With r2SCAN+D3(BJ)-ATM, we obtain for ordered Sn0.375Ge0.375Si0.25 (Pm) a density of states within about 0.4 eV of the Fermi energy of 0.043 states/eV per atom.

With DFT-HSE06, we obtain for intermetallic BaCaPb (P4/nmm) a computed E_gap of 0.6 eV.

Calculations on a tungsten-on-zirconium substitution (W_Zr) in zirconium monosulfide (P4/nmm) (25% W doping) with DFT-HSE06 (remark: doubtful: the average over energy may be far from the value at the Fermi level itself, and can even change the other way) yield a density of states within about 0.4 eV of the Fermi energy of 0.413 states/eV per atom.

Calculations on intermetallic Ca3PtGa3Sn2 (P-62m) with DFT-r2SCAN yield an enthalpy of formation of -0.7 eV/atom.

Calculations on a sheet of NbSn2S6 (R-3) (2 layers) with DFT-PBEsol yield a density of states within about 0.2 eV of the Fermi energy of 0.223 states/eV per atom.

Calculations on a neutral arsenic monovacancy (V_As) (site 5 of 5) in Ga4Al3P2As5 (Cm) (calculated in a cell of 42 atoms) with DFT (LDA) yield a computed maximum gap around the Fermi energy of 0.803 eV and a computed energy separation between the highest filled and lowest empty states of 0.000 eV.

With DFT-r2SCAN, we obtain for a (010)-oriented intermetallic TaIr2 surface (Cmmm) (12.0 Å thick layer) a surface energy σ of 3.2 J m⁻².

Calculations on the neutral hydrogen interstitial (H_i) in intermetallic NbRuPt2 (P4/mmm) (calculated in a cell of 32 atoms) with HISS yield a density of states within about 0.4 eV of the Fermi energy of 0.441 states/eV per atom.

Calculations on a neutral Ba interstitial in BaAuSbTe3 (P21/m) (24-atom cell) with mTASK yield a computed maximum gap around the Fermi energy of 0.339 eV and a computed energy separation between the highest filled and lowest empty states of 0.339 eV.

With r2SCAN+D3(BJ)-ATM, we obtain for the (100) surface of SrScPd2Al (I-4m2) (4.3 Å film) a surface energy σ of 1.2 J m⁻².

With DFT-HSE06, we obtain for a (11-20)-oriented intermetallic Ta4Mo3 surface (R3m) (9.1 Å thick layer) a WF of 4.8 eV.

With SCAN, we obtain for Ge4P5N3 (R3) (remark: doubtful: it includes the strain energy of another functional's geometry) an enthalpy of formation of 0.3 eV/atom.

Calculations on a hydrogen-on-oxygen substitution (H_O) in rhombohedral perovskite lanthanum gallate (sublattice concentration 1/18) with DFT-PBEsol yield an energy of substitution of 5.4 eV.

With DFT-PBEsol, we obtain for a (010)-oriented lanthanum diarsenide surface (P2_1/c) (10.2 Å thick layer) a surface energy σ of 0.8 J m⁻².

With DFT-r2SCAN, we obtain for a (100)-oriented intermetallic LaZn2GaAl surface (Imm2) (10.5 Å thick layer) a WF of 3.9 eV.

With DFT-PBEsol, we obtain for CsIO3 (Pmn21) (remark: doubtful: two programs disagree under PBEsol) an enthalpy of formation of -1.1 eV/atom. Experiment gives CsIO3 (phase not stated) a formation enthalpy of -525.9 kJ/mol (298 K).

With DFT-PBEsol, we obtain for a lithium-on-zinc substitution (Li_Zn) (8-fold site) in gadolinium zinc germanide (Gd2Zn6Ge3) (P-62m) (16.7% Li doping) a unit-cell parameter a of 7.447 angstrom, a lattice parameter c of 4.013 angstrom, a mean distance between the dopant and its 8 nearest neighbours of 2.589 angstrom and an atomic volume change ΔΩ/Ω_0 of -0.423 %.

Calculations on a (010)-oriented surface of manganese zinc fluoride (MnZnF4) (P2_1/c) (7.2 Å thick layer) with MACE-MPA-0 (machine-learned potential) (remark: not the ground state) yield a surface energy σ of 0.5 J m⁻².

Calculations on La2PbSnO6 (R3) with DFT-r2SCAN yield a unit-cell parameter a of 6.023 angstrom, a lattice parameter c of 15.50 angstrom, a ρ of 7.158 g/cm3, an average nearest-neighbour interatomic distance of 2.184 angstrom and a La–neighbour distance averaged over the 6 closest atoms of 2.465 angstrom.

With DFT-HSE06, we obtain for ordered NbAs0.375P0.625 (Pmm2) an enthalpy of formation of -1.1 eV/atom.

With DFT-PBEsol, we obtain for Mg substituting for Al in Li5AlS4 (P21/m) (1 in 4) an energy of substitution of 1.7 eV.

Calculations on α-diplatinum silicide with HSEsol yield a density of states within about 0.4 eV of the Fermi energy of 0.208 states/eV per atom.

Calculations on a (10-10)-oriented surface of magnesium cadmium zinc selenide (MgCdZnSe3) (P6_3mc) (3.6 Å thick layer) with HISS (remark: doubtful: it includes the strain energy of another functional's geometry) yield a surface energy σ of 0.3 J m⁻².

Calculations on a silicon-on-aluminum substitution (Si_Al) (site 1 of 3) in intermetallic Ca2IrPt3Al4 (C222) (sublattice concentration 1/12) with DFT-PBEsol yield a density of states within about 0.4 eV of the Fermi energy of 0.424 states/eV per atom.

With rVV10, we obtain for Ta2Mo3S5Se5 (Cm) a density of states within about 0.4 eV of the Fermi energy of 0.429 states/eV per atom.

With DFT (LDA), we obtain for a cadmium-on-aluminum substitution (Cd_Al) (next to 1 As and 3 P) in Ga5Al2P4As3 (R3m) (sublattice concentration 1/6) a computed maximum gap around the Fermi energy of 0.864 eV and a computed energy separation between the highest filled and lowest empty states of 0.000 eV.

With DFT-HSE06, we obtain for a neutral Nb-on-Te antisite (site 4 of 8) in NbW2MoTe8 (P3m1) (36-atom cell, from the pure elements) (remark: doubtful: it includes the strain energy of another functional's geometry) a defect formation enthalpy ΔH_f of 3.1 eV.

With DFT-r2SCAN, we obtain for an indium-on-niobium substitution (In_Nb) in palmierite-type Ba3Nb2O8 (sublattice concentration 1/4) an energy of substitution of 10.0 eV.

With DFT-r2SCAN, we obtain for the (110) surface of NiSbTe (P213) (8.9 Å film) a surface energy σ of 0.6 J m⁻².

With SevenNet-0 (machine-learned potential), we obtain for InAlSe2 (C2/m) a V/N of 32 Å³/atom.

Calculations on yttrium manganese silicide (YMn2Si) (R3m) with DFT-PBEsol yield an enthalpy of formation of -0.4 eV/atom.

Calculations on Cu substituting for Mg (next to 1 Mg, 3 Ru and 12 Zn) in Mg3RuZn8 (P3m1) (1 in 9) with WC yield a density of states within about 0.4 eV of the Fermi energy of 0.247 states/eV per atom.